First-principles data

According to HSE06, GeSn₃O₈ in P4̄m2 has a computed energy band gap of 2.43 eV. According to r2SCAN0, nickel hexachlorostannate (NiSnCl₆) in R3 has a computed energy band gap of 5.01 eV. At the r2SCAN level, In₂Cd₃SiO₈ in Cm ((100) in-plane biaxial strain of +2%) shows a computed energy band gap of 0.60 eV. According to rSCAN, Ti₃ZrSi₃Ge in Pm ((001) in-plane biaxial strain of +3.6%) has a computed energy band gap of 0.00 eV. Experimentally, TiO2 (P42/mnm) has a band gap of 3.1 eV (rutile, bulk). At the PBE+U level, rutile titanium dioxide in P4₂/mnm shows a computed energy band gap of 2.27 eV. According to LDA (VWN), W2Se3Te in P3m1 (+1% biaxial strain in the (0001) plane) has a computed energy band gap of 0.76 eV. According to LDA, ZrHfN₂ in P6̄m2 ((0001) in-plane biaxial strain of +0.8%) has a computed energy band gap of 0.00 eV. According to PBEsol, TaWGe2Si2 in Cm has a computed energy band gap of 0.00 eV. When BaO (rocksalt, Fm-3m) is measured, the band gap is 4.0 eV. At the HSE06@PBE level, barium oxide (BaO) in P4/nmm shows a computed energy band gap of 4.92 eV. At the PBEsol level, AlGaIn₂O₆ in R3 (pressurized to 6 GPa) shows a computed energy band gap of 2.33 eV. According to HSE06, GeHf₅N₈ in Pm has a computed energy band gap of 2.52 eV. At the MS2 level, NiIr₂HfSi₄ in Pm ((010) in-plane biaxial strain of +0.8%) shows a computed energy band gap of 0.00 eV.